rev-vdW-DF2 run on CH3NC(CH3)NC* dissociation to CH2NC(CH3)NC* + H* at the (111) surface of nickel finished: TS C···H distance (bond cleavage) = 1.54 Å, magnitude of the imaginary vibrational wavenumber at the saddle point, slab kept rigid = 986 1/cm, net Bader charge of the adsorbate at the transition state = -0.64 e, zero-point energy correction to the forward activation energy = -0.19 eV